HISS run on an interstitial O2 molecule in amorphous In-Ga-Zn oxide (In:Ga:Zn = 1:1:2), at a site beside a void where it rests at charge 0 as a triplet O2 molecule, with O bonded to Zn at 2.38 Å, Zn at 2.41 Å, and O bonded to no metal, Fermi level at the conduction band minimum, against O2 gas (remark: a learned potential made the glass; not checked against measurements, and a related check on crystals missed; without dispersion; one site in one model) finished: formation energy (charge 0) = 1.70 eV, formation energy (charge -1) = 0.56 eV, formation energy (charge -2) = -0.57 eV
r²SCAN run on amorphous In-Ga oxide (In:Ga = 1:1), O atom (bonded to 2 In and 1 Ga; 2.61 Å from the defect) at interstitial H (charge +1; as a hydroxyl; nearest metals Ga at 2.4 Å, In at 2.6 Å, In at 2.6 Å, In at 2.7 Å and In at 2.9 Å) (remark: such values missed their lab check; a learned potential made the glass) finished: quadrupole coupling C_Q of ¹⁷O = 4.96 MHz, field-gradient asymmetry η = 0.17
LAK with a full core hole on r²SCAN geometries run on non-crystalline InGaZnO4 formed by cooling at 270 kelvin per picosecond, O atom (neighbours Ga at 1.87 Å (which has 5 O), Zn at 1.90 Å (4 O), In at 2.05 Å (6 O)), quenched structure 5 without defects, reorganized into a lower-energy form, spectrum broadened by 1 eV, energy scale aligned using the measured ZnO peak (remark: not checked against measurements; a learned potential made the glass) finished: peak cross-section of the O K-edge absorption (1st of 3 peaks) = 1.17 Mb, peak cross-section of the O K-edge absorption (2nd of 3 peaks) = 0.72 Mb, peak cross-section of the O K-edge absorption (3rd of 3 peaks) = 0.63 Mb
ωB97M-V/C-PCM//B3LYP-D4 run on the aqueous cleavage of the Ge-O bond of GeF3-OSi(OH)3 (a cluster model of a silicate of Ge) by OH⁻, 3 further explicit waters, etchant at 1 mol/L, associative path (remark: this method missed its lab check) finished: Gibbs energy barrier at 25 °C (largest rise from the reactants or any minimum reached first) = 45.9 kJ/mol, log10 of the Eyring rate per bond in s⁻¹ (25 °C, 1 mol/L of etchant) = 4.8
RPBE//rev-vdW-DF2 run on Ru(CO)4 adsorbed on the Ru(0001) surface precovered with 7.9 × 10^14 NH/cm², simulation cell of 1.02 nm² in the surface plane (remark: the same calculation in rev-vdW-DF2 missed its lab check on clean surfaces; a ligand is bound by another atom than usual; the layer rearranges into a higher form than its reference, and a lower one may exist; an adsorbed state may be short-lived; it may split as it lands) finished: change in adsorption energy from the clean surface (positive if weaker) = 1.31 eV
DD-RSH-CAM run on rhombohedral LaAlO3 (R-3c), Nb on Al's site (remark: less sure for a partly filled d or f shell; r2SCAN misplaces the host's 4f levels; the host's gap may be too wide) finished: transition level above valence band (+2/+1) = 4.56 eV, transition level below conduction band (+2/+1) = 1.86 eV, transition level above valence band (+1/0) = 5.15 eV, transition level below conduction band (+1/0) = 1.26 eV, transition level above valence band (0/-1) = 5.78 eV, transition level below conduction band (0/-1) = 0.64 eV
RPBE//rev-vdW-DF2 run on adsorbed HCOOH on Rh(211) (cyclopentadienyl precoverage 1.7 nm⁻²), simulation cell of 1.78 nm² in the surface plane (remark: the same calculation in rev-vdW-DF2 missed its lab check on clean surfaces; the search may have missed a lower arrangement of the layer; the clean surface's cell may differ in width) finished: change in adsorption energy from the clean surface (positive if weaker) = 0.21 eV
rev-vdW-DF2 run on Al(CH3)2Cl(ads) on (Al,Sc)-terminated Al3Sc(111) with CH3(ads) already present at 8.6 nm⁻², simulation cell of 1.16 nm² in the surface plane (remark: this method missed its lab check on clean surfaces; an adsorbed state may be short-lived; it binds differently on the clean surface) finished: change in adsorption energy from the clean surface (positive if weaker) = 0.79 eV
r²SCAN on HSE06 geometries run on hexagonal germania, hafnium–vacancy defect pair (Hf_Ge–v_O), charge +1, spin 1/2, about C1 symmetry, nucleus: O with 2 Ge at 1.74 to 1.77 Å, 1.77 Å from the atom with the most spin (remark: this charge is never the stable one) finished: quadrupole coupling eQVzz/h of ¹⁷O = -7.57 MHz, net spin on the atom (in its Voronoi cell) = 0.077 electrons
PBE0-D3(BJ)//ωB97X-D3(BJ) run on reactant complex of the gas-phase ligand exchange Ir(acac)(cod) + BCl3 → Ir(cod)Cl + BCl2OC(CH3)(CHC(CH3)(O)), singlet; acac: acetylacetonate, cod: 1,5-cyclooctadiene (remark: not checked against measurements) finished: enthalpy at 298 K relative to the separated reactants = -37.2 kJ/mol
RPBE on r²SCAN geometries run on niobium disilicide (NbSi2) (P6222, #180), molybdenum incorporated on the niobium sublattice (Mo_Nb), chemical-potential range limited by precipitation of the pure elements or by vacancies forming spontaneously, without other compounds as competing phases (remark: not checked against measurements) finished: solution energy (Nb-rich, Mo from bulk Mo) = 0.38 eV, solution energy (Si-rich, Mo from bulk Mo) = -1.20 eV
TASK on r²SCAN geometries run on Mo-doped MgZnO2 (Pmc2₁) with 3.12% of the Zn sites replaced by Mo (6.6×10²⁰ cm⁻³), ordered alloy, periodic array of neutral dopants, at the undoped r2SCAN lattice, site symmetry 1, no spin-orbit coupling (remark: not checked against measurements; another form is close in energy, and other methods may prefer it; its carriers are neither clearly free nor bound) finished: shift of the valence band edge on doping (aligned at the host's cores) = -0.022 eV, spectral weight kept by the valence band edge = 92 %, share of the valence band edge on Mo = 0.1 %, spin splitting of the valence band edge (minority minus majority) = 0.004 eV
RPBE//rev-vdW-DF2 run on the reaction SiH2Cl2* → SiHCl2* + H* on Ni-terminated δ-Ni2Si(100) (axes b < a < c) precovered with 13.4 Si per nm², 1.05 nm² cell (remark: the surface itself rearranges; it binds differently on the clean surface) finished: energy of the transition state less that on the clean surface, both relative to the gas = 1.86 eV
HSE06 run on monoclinic HfO2 (P21/c), Ca on Hf's site next to interstitial Cu, charge 0, spin 1/2, about C1 symmetry, nucleus: Cu with 4 O at 1.90 to 1.94 Å, 1 Ca at 2.52 Å and 1 Hf at 2.58 Å, part of the defect and with the most spin (remark: transition-metal guests' couplings missed their lab check; much of the isotropic part may be the PAW potential's error; the orbital term is left out, and may be large) finished: principal ⁶³Cu hyperfine value (smallest in size) = -101 MHz, principal ⁶³Cu hyperfine value (middle in size) = -109 MHz, principal ⁶³Cu hyperfine value (largest in size) = -891 MHz, core-polarization part of the isotropic ⁶³Cu hyperfine coupling = -197 MHz
HSE06 on r²SCAN geometries run on amorphous GaZnO_x (Ga/Zn = 5/1), O atom (bonded to 2 Ga and 1 Zn; 2.57 Å from the defect) at an O vacancy with two H 2.7 and 4.2 Å away (charge +2; as one H on metal and a hydroxyl; the missing O was bonded to 3 Ga; the metals nearest to the vacant site are Ga at 2.0 Å, Ga at 2.1 Å, Ga at 2.4 Å, Ga at 2.8 Å and Ga at 3.4 Å) (remark: such values missed their lab check; a learned potential made the glass) finished: quadrupole coupling C_Q of ¹⁷O = -5.51 MHz
HSE06 (relaxed in HSE06) run on H at an interstitial site in amorphous In-Si oxide (In:Si = 14:1 at. ratio), Fermi level at the conduction band edge, relative to ½H2 (remark: a learned potential made the glass; the activation energy is too high, to judge by measurements on In-Ga-Zn oxides) finished: standard deviation over samples of the lowest formation energy plus long-range migration barrier (charge +1) = 0.06 eV
ωB97X-D3(BJ) run on transition state of the gas-phase ligand exchange Co(acac)2 + SiH2Cl2 → Co(acac)Cl + SiH2ClOC(CH3)(CHC(CH3)(O)), quartet path; acac: acetylacetonate finished: magnitude of the imaginary frequency = 69 cm-1, total Hirshfeld charge on the first reactant's atoms = 0.21 e, net spin population on the first reactant's atoms = 2.93
harmonic transition-state theory on RPBE//rev-vdW-DF2 run on the reaction Ti(CH3)Cl3* → TiCl3* + CH3* on Al-terminated γ-TiAl(110) precovered with 3.7 CH3CH(CH2)CH3 per nm², 1.37 nm² cell (remark: the layer rearranges into a higher form than its reference, and a lower one may exist; the saddle has no imaginary mode on a rigid slab; may include a further rebuilding of the surface; may be too fast, as any rise to the separated fragments isn't counted; the reactant is unbound in this method, so this means little) finished: log10 of the forward rate constant in s⁻¹ (200 °C) = 6.9, log10 of the forward rate constant in s⁻¹ (300 °C) = 8.1, log10 of the forward rate constant in s⁻¹ (400 °C) = 8.9
r²SCAN+rVV10 run on perovskite PbTiO3 with 6 Zr for Ti in 8 formula units, one quasi-random cell, stress-free, space group Cc (remark: not checked against measurements) finished: share of O in the valence band edge = 0.69, share of Pb in the valence band edge = 0.30, share of Ti in the conduction band edge = 0.44, share of Pb in the conduction band edge = 0.29, share of O in the conduction band edge = 0.16, share of Zr in the conduction band edge = 0.11
r²SCAN on HSE06 geometries run on α-aluminum oxide (R-3c, #167), carbon–germanium defect pair (C_O–Ge_Al), charge +1, spin 1, about C1 symmetry, nucleus: O with 4 Al at 1.86 to 2.04 Å, 2.57 Å from the atom with the most spin (remark: in a test radical the isotropic part was over 25% off the all-electron value) finished: isotropic ¹⁷O hyperfine coupling a = -19.0 MHz, axial ¹⁷O hyperfine coupling b (A∥ = a + 2b) = -6.59 MHz
PBEsol ΔSCF on r²SCAN+rVV10 geometries run on pristine (10-10)-oriented slab of wurtzite-phase ZnO, surface Zn atom (bonded to 3 O, and to Br of the adsorbate; level with the adsorbate-free surface's top heavy atom; Zn-O 1.94 to 2.08 Å, Zn-adsorbate Br 2.43 Å) beside reacted HBr (split into Br (on Zn) and H (on O)), surface coverage 0.75 nm⁻² (remark: its lab check passed, but had no case like this; other products may be lower) finished: core-level Zn 2p3/2 binding-energy shift (relative to the substrate's own line) = 0.84 eV
HSE06 on r²SCAN geometries run on amorphous In-Ga-Zn oxide (In:Ga:Zn = 2:1:3), Zn atom (bonded to 4 O; 2.58 Å from the defect) at interstitial H (charge -1; as a hydroxyl; nearest metals Zn at 2.5 Å, Zn at 2.6 Å, Zn at 2.6 Å, Ga at 2.7 Å and In at 2.7 Å) (remark: such values missed their lab check; a learned potential made the glass; it may ionize in a larger cell; metals trap two of the electrons, and in HSE06 such forms are almost never as stable as charge +1) finished: quadrupole coupling C_Q of ⁶⁷Zn = 26.8 MHz
r²SCAN+rVV10 run on α-cristobalite SiO2(101) with a single-silanol density of 4.9 nm⁻², reaction O-SiH3* + tBuOH → O-SiH2(OtBu)* + H2 (co-reactant's ligand exchange; following O-H* + SiH3(NiPr2) → O-SiH3* + HNiPr2; the grafted Si is bonded to one O of the surface), periodic cell with a 1.63 nm² cross section (remark: not checked against measurements) finished: adsorption energy before reaction (negative if bound) = -0.98 eV, reaction energy (from the separated reactants to the separated products) = -1.41 eV, reaction energy (from the separated reactants to the adsorbed products, before desorption) = -1.45 eV, desorption energy of the gaseous product = 0.04 eV
r²SCAN run on BP (F-43m) with Se on 3.12% of the P sites (1.3×10²¹ cm⁻³), periodic array of neutral dopants, at the undoped r2SCAN lattice, no spin-orbit coupling (remark: the same calculation in HSE06 missed its lab check) finished: optical effective mass (undoped host with as many electrons in rigid bands) = 0.414 m_e, unscreened plasma energy (undoped host with as many electrons in rigid bands) = 2.11 eV
LAK ΔSCF on r²SCAN geometries run on amorphous InZnO_x (In/Zn = 2/1), nearest metal to an H on metal at interstitial H (charge -1) (remark: not checked against measurements; a learned potential made the glass; without the cell's charged background, about 0.2 eV higher per unit of positive charge; some sites aren't minima in HSE06; some sites include a lasting rearrangement of the glass; most sites probably have a lower form) finished: core-level In 3d binding-energy shift (relative to its element's mean in the defect-free film, mean over 17 sites where that is In) = -0.09 eV, core-level In 3d binding-energy shift (relative to its element's mean in the defect-free film, lowest of 17 sites where that is In) = -0.44 eV, core-level In 3d binding-energy shift (relative to its element's mean in the defect-free film, highest of 17 sites where that is In) = 0.21 eV, core-level In 3d binding-energy shift (relative to its element's mean in the defect-free film, mean over the 3 sites where it's bonded to 4 O and 1 H) = -0.02 eV, core-level In 3d binding-energy shift (relative to its element's mean in the defect-free film, mean over the 14 sites where it's bonded to 5 O and 1 H) = -0.11 eV
r²SCAN run on interfacial diffusion of Y at the Rh(111)/α-quartz SiO2(0001) coincidence interface with O termination, 13:4 surface unit cells, twist angle 13.9°, in-plane strain in SiO2 of -1.5% and -1.5% (remark: this method missed its lab check; an idealized interface; metastable, as the host can rebuild around the defect; the defect probably lies lower away from the interface) finished: segregation energy from its most stable site in bulk Rh (negative if bound) = -4.79 eV
r²SCAN molecular dynamics run on Si(111), with one OH on each top Si atom, recoil ejection of Si from the surface, kick along the outward normal to the Si atom, which has 4 Si-Si bonds to the surface and lies 2.92 Å below the highest atom, 1.15 nm² cell at 0 K, one trajectory after a recoil of 13.62 eV finished: force pulling the Si back (at 5.67 fs) = 3.78 eV/Å, force pulling the Si back (at 11.76 fs) = 3.93 eV/Å, force pulling the Si back (at 17.34 fs) = 4.73 eV/Å, force pulling the Si back (at 25 fs) = 2.49 eV/Å, force pulling the Si back (at 33.74 fs) = 1.75 eV/Å, force pulling the Si back (at 42.36 fs) = 2.29 eV/Å
r²SCAN with semicore states run on amorphous InZnO_x (In/Zn = 1/2), Zn atom (bonded to 4 O at 2.03 to 2.06 Å), quenched sample no. 7, free of defects (remark: such values missed their lab check; a learned potential made the glass) finished: quadrupole coupling C_Q of ⁶⁷Zn = 33.4 MHz
ωB97M-V/SMD//B3LYP-D4 run on the first transition state in the aqueous cleavage of the Si-Si bond of Si(OH)F-Si on an edge of a ten-atom cage cut from silicon and capped with H, as on a (100) face (a cluster model of silicon) by water (helped by H3PO4), 3 further explicit waters, etchant at 1 mol/L, associative path; at this point: Si-O forms and H transfer finished: Si-Si Wiberg bond order (bond to the leaving group) = 0.91, intrinsic atomic orbital charge on the central Si = 1.14 e, intrinsic atomic orbital charge on the leaving Si = -0.02 e, Si-O Wiberg bond order (forming bond) = 0.38
r²SCAN+rVV10 run on antipolar orthorhombic (Pbca) HfO2 with Y on 12.5% of the cation sites and compensating vacancies on 3.12% of the O sites, clamped to the polar phase's (001) plane at -2% biaxial strain, in its own lowest orientation, one quasi-random Hf28Y4O62 cell finished: mean Bader charge of Y = 2.25 e, mean Bader charge of Hf = 2.72 e, mean Bader charge of O = -1.37 e
LAK on r²SCAN geometries run on amorphous In-Ga-Zn oxide (In:Ga:Zn = 3:1:1), O atom (bonded to 2 In and 1 Ga; 3.08 Å from the defect) at an O vacancy with one H 2.9 Å away (charge -1; as H on metal; the missing O was bonded to 2 In, 1 Ga and 1 Zn; the metals nearest to the vacant site are Ga at 1.4 Å, In at 2.0 Å, In at 2.2 Å, Zn at 2.4 Å and Ga at 3.2 Å) (remark: such values missed their lab check; a learned potential made the glass; the structure isn't a minimum in HSE06; it may ionize in a larger cell; metals trap two of the electrons, and in HSE06 such forms are almost never as stable as charge +1) finished: quadrupole coupling C_Q of ¹⁷O = 4.91 MHz
r²SCAN+rVV10 run on β-Si3N4(0001) slab capped with 6.0 NH2/nm² and 6.0 NH/nm², etch step (*N)2(*NH)Si(OCH3) + HCl(g) → (*N)2(*NH)SiCl + CH3OH(g) (HCl replacing OCH3), periodic slab with a lateral area of 1.50 nm² (remark: the saddle may be that of another motion) finished: zero-point correction to the transition-state energy (relative to the separated reactants) = 0.09 eV